HSE predicts that a N_O center in low quartz (SiO2) (charge 0, spin 1/2, about C1 symmetry, nucleus: O with 2 Si at 1.61 Å, 2.66 Å from the atom with the most spin) has a ¹⁷O hyperfine coupling (Axx + Ayy + Azz)/3 of -12.0 MHz, a uniaxial hyperfine constant b of the oxygen-17 nucleus (A∥ = a + 2b) of -4.74 MHz, an electric quadrupole interaction constant eQV_zz/h of O-17 of -5.20 MHz, a η of 0.20, a net spin within the atom's Voronoi cell of 0.025 electrons and an integrated s spin density inside the atomic PAW sphere of 0.002 electrons.